Calculated properties

Crystal  Symmetry  Case  Functional  Result
W  Im-3m  Cl<sub>i</sub> diffusion, at the top of the highest barrier on the 3D diffusion pathway, 5 W neighboring Cl  r²SCAN  minimum Cl-W distance 2.13 Å; shortest distance from Cl to any W site of the undistorted host lattice 1.66 Å; jump length λ of the chlorine atom 1.12 Å
WCl<sub>2</sub>  Cmce  -  rev-vdW-DF2  minimum Cl-W distance 2.390 Å; nearest-neighbor W-W distance 2.616 Å